- ordered InP0.5As0.25Sb0.25 (P-4m2), +1.5% biaxial strain in the (001) plane, other dimensions held: HSE06 theoretical E_gap 0.29 eV
- TaTiSi2 (R-3m), -2% biaxial strain in the (0001) plane: r2SCAN theoretical E_gap 0.00 eV
- ordered Ga0.75Al0.25Sb (Pm): AM05 theoretical E_gap 0.23 eV
- dipotassium disulfide (KS) (P63/mmc): HSE06 theoretical E_gap 2.71 eV
- ordered Sn0.2Ge0.4Si0.4 (Cm), +1.5% biaxial strain in the (001) plane: HSE06@PBE theoretical E_gap 0.77 eV
- TlGaSSe (P-6m2): HSE06 theoretical E_gap 0.64 eV
- tin diselenide (SnSe2), ultrathin sheet: HSE06 theoretical E_gap 1.47 eV
- CaH4MgO4, ultrathin sheet, on the lattice of CaH4CdO4: HSE03 theoretical E_gap 4.62 eV
- K3Ta2NbO9 (P4/mmm), +2% biaxial strain in the (110) plane, other dimensions held: HSE06@PBE theoretical E_gap 3.39 eV
- β-MgCl2 (P-3m1), +1.5% biaxial strain in the (0001) plane: PBEsol+D3(BJ) theoretical E_gap 5.35 eV [expt.: unstrained MgCl2 (R-3m): band gap 9.2 eV]
- K2TaNbO6 (P4/mmm), -1.2% uniaxial strain along [001]: HSE06 theoretical E_gap 2.81 eV [expt.: unstrained KTa0.5Nb0.5O3 (alloy): band gap 3.6 eV]
- ZrMoC2 (P4/mmm), +2.25% uniaxial strain along [001]: r2SCAN theoretical E_gap 0.00 eV
- ordered ZrGe0.5Si0.5O4 (I-4): HSE06@PBE theoretical E_gap 6.20 eV
- TiSnSe2Te2, sheet, on the lattice of HfSnSe2Te2: rev-vdW-DF2 theoretical E_gap 0.00 eV
- BaAg2S2 (P-3m1): HSE06@PBE theoretical E_gap 2.01 eV
- ordered SnS0.5Se1.5 (P3m1): r2SCAN theoretical E_gap 0.93 eV
- ordered In0.5Ga0.5P (Pmn21): PBEsol theoretical E_gap 0.71 eV [expt.: In0.5Ga0.5P (phase not stated): band gap 1.86 eV (lattice-matched to GaAs; varies with ordering)]
- ordered Ga1.5Al0.5S3 (R3): GW (G0W0@PBE) theoretical E_gap 2.03 eV
- indium(I) bromide (InBr), ultrathin sheet: HSE06@PBE theoretical E_gap 3.08 eV
- cubic CaNbO3, on the lattice of SrNbO3: PW91 theoretical E_gap 0.00 eV
- ordered Sc0.6In0.2Ga0.2N (I4mm), +1% uniaxial strain along [001]: PBE0 theoretical E_gap 2.21 eV
- BiMnTe3 (C2/m): HSE06 theoretical E_gap 0.00 eV
- Cd5ZnSe6 (C2/m): PBEsol theoretical E_gap 0.00 eV
- YScAl2N4 (P2/m), -1.5% biaxial strain in the (001) plane: GW (G0W0@PBE) theoretical E_gap 1.39 eV